Computed values

Compound	Space group	System	Functional	Result
Zr2NiP2	#194	-	r²SCAN	room-temperature resistivity 31.0 micro-ohm cm
vanadium pentoxide	#9	-	r²SCAN	upper limit of the phonon spectrum 1083 cm⁻¹; frequency of the highest longitudinal optical (LO) mode at the Γ point 1083 cm⁻¹; mean phonon frequency 413 cm⁻¹; Debye temperature from the mean lattice vibrational frequency 792 K; widest phononic band gap 126 cm⁻¹; zero-point energy 76.8 meV/atom
Ga2SnTe	#122	temperature: 300 K	r²SCAN+rVV10	phonon thermal conductivity along the a axis 9.7 W m⁻¹ K⁻¹; κL,b 9.7 W m⁻¹ K⁻¹; lattice thermal conductivity along the c axis 8.5 W m⁻¹ K⁻¹
Sr3Ga3Ge2TaO14	#150	-	r²SCAN	ordinary refractive index 1.815; index of refraction for c-polarized light 1.877